Calculated properties

Q: What does HSE give for Ga₃N₅Sc₂ (No. 44)?
A: The volume is 12.5 Å^3/atom.